Computed values

amorphous HfO2 on monolayer WSe2, Se vacancy with added 2 F (charge 0; 1.3 Å into the monolayer WSe2 from the interface; nearest its centre are F at 1.0 Å, F at 1.4 Å and W at 2.6 Å) in a stack; PBEsol on HSE06+D3(BJ) geometries (remark: atoms' shifts narrowly missed their lab check; one small model of the interface); initial-state W 4f binding-energy shift caused by the defect (one atom 2.6 Å from the defect's centre) 0.50 eV; initial-state W 4f binding-energy shift caused by the defect (one atom 2.8 Å from the defect's centre) 0.52 eV; initial-state Se 3d binding-energy shift caused by the defect (one atom 3.0 Å from the defect's centre) 0.10 eV; initial-state W 4f binding-energy shift caused by the defect (one atom 3.0 Å from the defect's centre) 0.48 eV; initial-state Se 3d binding-energy shift caused by the defect (one atom 3.1 Å from the defect's centre) 0.15 eV; initial-state Hf 4f binding-energy shift caused by the defect (one atom 3.1 Å from the defect's centre) -0.58 eV
W(110)/amorphous SiO$_{2}$/W(110) with an excess of 1.8 O atoms nm⁻², W vacancy (in the electrode's outer plane; nearest its centre are O at 2.1 Å, O at 2.5 Å and W at 2.7 Å) in a stack; PBEsol on r2SCAN geometries (remark: atoms' shifts narrowly missed their lab check; one small model of the interface; the stack has a lower, rebuilt form); initial-state W 4f binding-energy shift caused by the defect (one atom 3.1 Å from the defect's centre, the lower in value of 2 sorts there) -0.12 eV; initial-state W 4f binding-energy shift caused by the defect (one atom 3.1 Å from the defect's centre, the higher in value of 2 sorts there) 0.12 eV; initial-state W 4f binding-energy shift caused by the defect (mean over 2 atoms 3.2 Å from the defect's centre) -0.15 eV; initial-state Si 2p binding-energy shift caused by the defect (one atom 3.2 Å from the defect's centre) -0.14 eV; initial-state O 1s binding-energy shift caused by the defect (one atom 3.3 Å from the defect's centre) -0.25 eV; initial-state Si 2p binding-energy shift caused by the defect (one atom 3.4 Å from the defect's centre) -0.21 eV
monoclinic HfO2(010) between W(110) electrodes with 5.6 more O per nm², La on Hf's site (2.7 Å into the monoclinic HfO2(010) from the electrode's outer plane; nearest its centre are La at 0.0 Å, O at 2.2 Å and O at 2.4 Å) in a stack; PBEsol on r2SCAN geometries (remark: atoms' shifts narrowly missed their lab check; one small model of the interface; includes a wider rearrangement of the stack; atoms move off their sites); initial-state W 4f binding-energy shift caused by the defect (one atom 3.2 Å from the defect's centre, the lower in value of 2 sorts there) -0.26 eV; initial-state W 4f binding-energy shift caused by the defect (one atom 3.2 Å from the defect's centre, the higher in value of 2 sorts there) 0.00 eV; initial-state O 1s binding-energy shift caused by the defect (one atom 3.2 Å from the defect's centre) 0.82 eV; initial-state O 1s binding-energy shift caused by the defect (one atom 3.3 Å from the defect's centre) -0.09 eV; initial-state Hf 4f binding-energy shift caused by the defect (one atom 3.4 Å from the defect's centre) -0.44 eV; initial-state W 4f binding-energy shift caused by the defect (one atom 3.5 Å from the defect's centre) -0.19 eV